Computed values

| formula | symmetry | case | functional | remark | result |
|---|---|---|---|---|---|
| non-crystalline Al2O3 layer over a non-crystalline SiO2 underlayer | - | O atom (bonded to 1 H at 0.98 Å, 1 Si at 1.67 Å and 1 Al at 1.95 Å; bonded to the added H; 1.0 Å into the amorphous Al2O3 from the interface) at an O vacancy with added H (charge +3; 1.9 Å into the amorphous Al2O3 from the interface) in a stack | r²SCAN ΔSCF on HSE06 geometries | atoms' shifts narrowly missed their lab check; one small model of the interface; includes a wider rearrangement of the stack; atoms move off their sites; the passivant doesn't stay bonded at the defect | core-level O 1s binding-energy shift (relative to the same atom without the defect) 2.99 eV |
| Mo2CoB2 | No. 71 | - | r²SCAN + Boltzmann transport | this method missed its lab check | phonon-limited resistivity at 673 K (along a) 54.3 μΩ cm; phonon-limited resistivity at 673 K (along b) 40.2 μΩ cm; phonon-limited resistivity at 673 K (along c) 71.2 μΩ cm; phonon-limited resistivity at 673 K (averaged over directions) 52.3 μΩ cm |